Formula; Symmetry; Method; Volume [Å³/atom]
CoAu3Al6; #156; r2SCAN meta-GGA; 16.3
ZnIn2SnN4; #25; MACE-MPA-0 (machine-learned potential); 15.0
LaScAgGa; #216; r2SCAN meta-GGA; 23.7
ZrPd4Al3; R-3m; DFT (PBEsol); 15.3
Cs4Mg2Pb2As3P; Fmm2; PET-MAD-S 1.6 (machine-learned potential); 34.1
As2OS2; C2/m; HSE06+D3; 19.2
Ba2NbO4; #139; DFT (PBEsol); 15.8
TaMo3W4B4; #38; r2SCAN meta-GGA; 12.4
CsLiI2; P4/nmm; HSE06 hybrid DFT; 42.4
YBiO3; #161; DFT (PBEsol); 15.3
AsSeCl; P3m1; DFT-LDA; 22.5
ScRhCu2; #139; DFT (PBEsol); 13.7
Hf3UN4; #221; DFT-LDA; 11.8
Sc2Ir3Ga; #164; r2SCAN meta-GGA; 15.5
La5As3PSb; #8; DFT (PBEsol); 29.1
Sr4Ca2SSe3Te2; C2/m; DFT (PBEsol); 30.0